DFT results

With rev-vdW-DF2, we obtain for N loss from TiNCl₂* to give TiCl₂* and N* on N/Ti-terminated TiN(100) (remark: this method puts whole depositions too far uphill) a ΔE_rxn (species adsorbed separately) of 2.67 eV.
With ωB97M-V//ωB97X-D3(BJ), we obtain for the gas-phase ion-pair formation e⁻ + HfMe(NMe2)2 → HfMe(NMe2)⁺ + NMe2⁻ + e⁻ (remark: not checked against measurements) a thermochemical threshold Eth(0 K) of 9.50 eV.
With PBEsol on HSE06 geometries, we obtain for a magnesium-on-silicon substitution in 4H-silicon carbide (space group P6₃mc) (4H polytype, charge 0, spin 1, on the quasi-cubic site of Si, about Cs symmetry, nucleus: C with 3 Si at 1.84 to 1.85 Å and 1 Mg at 2.11 Å, 3.47 Å from the atom with the most spin, mean of 2 alike) a ¹³C Fermi contact term a of 9.56 MHz, an anisotropic ¹³C HFC A_aniso (A∥ = A_iso + 2A_aniso) of 13.1 MHz and a net spin within the atom's Voronoi cell of 0.295 electrons.
With DFT (r2SCAN), we obtain for the midway position of the rigid shift by 1/6[11-2] across (111) in a random face-centred cubic Au₀.₉₁₇Ni₀.₀₈₃ alloy (unsegregated) (remark: not checked against measurements; a lower, probably false magnetic state was set aside) a generalized stacking-fault energy γ_GSF of 87.2 mJ/m².
Calculations on Al-site Co in the Σ5 (310)/[001] symmetric tilt GB of NiAl with the CsCl structure (segregant areal density 1.29 nm^-2) with PBEsol + Landauer transport (remark: the same calculation in r2SCAN missed its lab check on pure metals' clean boundaries; the functionals differ widely on the added resistance; what a magnetic solute adds depends strongly on the functional; may not be converged) yield a specific resistance of the spin-up channel of 1.09 fΩ m² and a RA_↓ of 1.54 fΩ m².
Calculations on interstitial W in amorphous Ru₇₀Ta₃₀ (initially placed in the largest voids and relaxed, averaged over sites) with PBEsol on r2SCAN geometries (remark: not checked against measurements; a learned potential made the glass) yield a solution energy with bulk tungsten as the reference state of 0.30 eV.
With RPBE//r2SCAN+rVV10, we obtain for the etch step *NbCl3 + *Cl → NbCl4(g) (the Nb is an adatom, and takes Cl from the terrace) on Nb(110) with 0.8 Cl per nm² on its terrace (1.23 nm² cell) (remark: not checked against measurements; the open-shell product is less sure) an E_rxn to the isolated products of 3.52 eV, a desorption energy of the gaseous reaction product of 3.19 eV and a negative of the adsorption energy of the gaseous product in its most stable adsorbed form found of 3.30 eV.
Calculations on vacancy-compensated Mg-doped Pca2₁ ZrO₂, Mg on 3.12% of cation sites and vacancies on 1.56% of O sites (single-domain (001) epitaxial film at +1% in-plane biaxial strain, single Zr₃₁MgO₆₃ SQS, 1 ∥ long axis, 3 ∥ polarization defined relative to the fluorite phase) with DFT (PBEsol) (remark: not checked against measurements) yield an e33 piezoelectric coefficient of -1.71 C m⁻², an e31 piezoelectric coefficient of -1.98 C m⁻², an e32 piezoelectric coefficient of -1.84 C m⁻², an e15 piezoelectric coefficient of -0.37 C m⁻² and an e24 piezoelectric coefficient of 0.67 C m⁻².
With PBEsol + Boltzmann transport, we obtain for cubic LiNi₂Si (space group Fm-3m) (remark: the same calculation in r2SCAN missed its lab check) a phonon contribution to the electrical resistivity at 295 K of 5.92 uOhm cm, a phonon contribution to the electrical resistivity at 373 K of 7.77 uOhm cm and a phonon contribution to the electrical resistivity at 673 K of 14.6 uOhm cm.
With hybrid DFT (HSE06), we obtain for interstitial H near the interface in model 2 of a-SiO₂ on a-InGaZnO₄ (distance to interface 2 = 0.4 Å, in a-SiO₂, CN(O) = 1 at q = +1, CN(Zn) = 1 at q = -1) (remark: one site in one model; one charge is only metastable; the H stays a proton, with its electrons on the stack's own atoms; its depth differs with its charge; this method missed its lab check; includes rebonding) an E − EV of amorphous InGaZnO₄ for the vertical 0 → +1 transition of 1.87 eV, a relaxation energy after the vertical transition from charge 0 to +1 of 2.76 eV and a ΔQ between the relaxed geometries of charge states +1 and 0 of 15.7 amu^½ Å.
Calculations on Al-doped ferroelectric HfO₂ (Pca21, 12.5% cation substitution, 3.12% of O sites vacant for charge compensation) with dopants filling adjacent (001) cation planes one after another (lowest unconstrained ferroelectric switching pathway identified for 32 f.u., Hf₂₈Al₄O₆₂ supercell, zero external stress) with DFT (LDA) (remark: not checked against measurements) yield a switching barrier Eb of 42.8 meV per formula unit.
With r2SCAN+rVV10, we obtain for the reaction Si-O + H2O → Si-OH + H-O of one molecule with one Si-O bond in amorphous SiO_x network with stoichiometry x = 1.75 (represented by Si₄₀O₇₀) (at a typical Si–O–Si linkage of 125°, breaking bond 1.62 Å, target Si bonded to 4 O, leaving O to 2 Si) (remark: the glass is a bond-switching model; the highest of 2 saddles) a change in zero-point energy from the isolated gas molecule and empty glass to the transition state of 0.00 eV.
Calculations on the reaction AlH(N(CH3)3)* → Al(N(CH3)3)* + H* on Cu(111) with r2SCAN+rVV10//rev-vdW-DF2 (remark: the same calculation in rev-vdW-DF2 missed its lab check) yield a transition-state energy relative to the adsorbed reactant of 0.18 eV.
Calculations on an O atom (bonded to 4 Zn at 1.96 to 2.07 Å) in amorphous oxide with a metal composition of In:Ga:Zn = 1:1:4 (defect-free, melt-quenched sample 4) with LAK on r2SCAN geometries (remark: such values missed their lab check; a learned potential made the glass) yield an electric quadrupole coupling constant C_Q of the O-17 nucleus of 1.62 MHz.
With rev-vdW-DF2, we obtain for CH₃CH(C)CH₃ adsorbed on the Al-terminated (110) surface of γ-TiAl a total net Bader charge summed over the adsorbate atoms of -1.84 e, a Δφ on adsorption at 1.37 nm² per adsorbate of -0.28 eV and a maximum harmonic vibrational wavenumber of the adsorbate of 3000 cm⁻¹.
With DFT (r2SCAN), we obtain for wurtzite Al0.75Sc0.25N with Zn on 18.8% of the cation sites and compensating vacancies on 6.25% of the N sites (stress-free, one quasi-random Al27Sc12Zn9N45 cell, lowest unconstrained path found for polarization reversal in 48 formula units) (remark: not checked against measurements) a switching barrier Eb of 45.6 meV per formula unit.
Calculations on the reaction SiCl3OCH3* → SiCl2OCH3* + Cl* on Si-terminated TaSi2(10-12) with harmonic transition-state theory on RPBE//rev-vdW-DF2 yield a log10 of the reverse rate constant in s⁻¹ at 300 °C, per site at unit coverages of -0.8 and a log10 of the reactive sticking probability at 300 °C of -13.8.
Calculations on the etch reaction GaF3(s) + Hhfac(g) → GaF2(hfac)(g) + HF(g) of GaF₃ in its bulk form (space group R-3c) with rev-vdW-DF2//r2SCAN+rVV10 (remark: only r2SCAN+rVV10 has a lab check's verdict) yield an overall ΔE per removed atom of 1.53 eV.
Calculations on the acid dissociation [Fe(C₄H₄O₆)(H₂O)₄]⁺(aq) ⇌ [Fe(C₄H₃O₆)(H₂O)₃](aq) + H₂O + H⁺(aq) (ligand, in any protonation state: L-tartrate) with ωB97M-V/SMD//B3LYP-D4 with 12 explicit outer waters (remark: this method missed its lab check; the method's mean absolute error on like measurements is 1.6 log units) yield a −log Ka at 25 °C of 3.0 and a standard reaction Gibbs energy at 25 °C of 17.4 kJ mol⁻¹.
Calculations on an In atom (bonded to 6 O at 2.12 to 2.20 Å) in amorphous oxide with a metal composition of In:Ga:Zn = 10:1:1 (defect-free, melt-quenched sample 1) with HSE06 on r2SCAN geometries (remark: such values missed their lab check, which had only other elements; a learned potential made the glass) yield a ¹¹⁵In quadrupolar coupling constant C_Q of 117 MHz.
With DFT (PBEsol), we obtain for ullmannite-type PdSbS (cell and coordinates from the r²SCAN meta-GGA) a specific Sharvin conductance, (001) plane of 0.251 ×10¹⁵ S/m², a specific Sharvin conductance, (110) plane of 0.247 ×10¹⁵ S/m² and a specific Sharvin conductance, (111) plane of 0.249 ×10¹⁵ S/m².
Calculations on an O atom (bonded to 3 In and 1 Ga; 2.52 Å from the defect) at interstitial H (charge -1; as H on metal; nearest metals Ga at 1.8 Å, In at 2.0 Å, Zn at 2.4 Å, In at 2.5 Å and Ga at 2.8 Å) in amorphous oxide with a metal composition of In:Ga:Zn = 3:2:1 with DFT (r2SCAN) (remark: not checked against measurements; a learned potential made the glass; usually not the lowest form at this charge; includes a lasting rearrangement of the glass; without the cell's charged background, about 0.2 eV higher per unit of positive charge; with the core hole its sign may differ) yield an initial-state oxygen 1s core-electron binding energy minus its mean value in the film without defects of 0.16 eV and an initial-state ΔBE(O 1s) vs. the same atom without the defect of -0.04 eV.
With transition-state theory on optB88-vdW//r2SCAN+rVV10, we obtain for the reaction O-H* + Hf(NMe2)4 → O-Hf(NMe2)3* + HNMe2 (Hf(NMe2)4 = tetrakis(dimethylamido)hafnium) at a full inhibitor layer of trimethoxy(phenyl)silane (bound by SiPh(OMe)3 + H* → SiC8H11O2* + CH4O; 2.5 per nm²) on amorphous HfO₂ with 6.7 OH/nm² (10 Pa gas pressure, 1.19 nm² cell) (remark: not checked against measurements; from a constrained structure, not a true saddle; one patch of a glass that a learned potential made; with estimated vibrations) a common logarithm of the forward reaction rate coefficient (per second, from the adsorbed state) at 250 °C of -33.3.
With HSE06-D3(BJ)//r2SCAN+rVV10, we obtain for the reaction SiH3CH3(g) → SiH2CH3* + H* (dissociative adsorption) at neighbouring atoms of two dimers in one row (bare Si and bare Si) on otherwise H-terminated Si(001)-(2×1) (2.36 nm² slab cell) (remark: r2SCAN+rVV10 missed its lab check on barriers) an activation energy with respect to the adsorbed reactant of 0.14 eV, a transition-state energy relative to the separated reactants of -0.30 eV, a reverse activation barrier Ea(rev) of 2.34 eV and an Ea,overall (largest energy increase from any state to a later one) of 0.14 eV.